Computed values

A (100)-oriented surface of Fe3Ni2 (space group C2/m, monoclinic) (5.7 Å thick) was studied in DFT (PBEsol), where its average nearest-neighbor distance equals 2.330 Å, its separation of the film's two opposite outermost atomic planes equals 4.321 Å and its shortest nearest-neighbor distance equals 2.277 Å.
Within DFT (PBEsol), a (111)-oriented surface of ruthenium metal (space group Fm-3m, cubic) (13.0 Å thick) is found to have an average nearest-neighbor distance of 2.611 Å, a separation of the film's two opposite outermost atomic planes of 10.71 Å and a shortest nearest-neighbor distance of 2.585 Å.
Within DFT (PBE), a (110)-oriented surface of CaF2-type platinum dialuminide (4.2 Å thick) is found to have an average nearest-neighbor distance of 2.488 Å, a separation of the film's two opposite outermost atomic planes of 2.015 Å and a shortest nearest-neighbor distance of 2.488 Å.
Within DFT (PBEsol), a (110)-oriented surface of cubic indium(III) nitride (7.0 Å thick) is found to have an average nearest-neighbor distance of 2.101 Å, a separation of the film's two opposite outermost atomic planes of 5.394 Å and a shortest nearest-neighbor distance of 2.060 Å.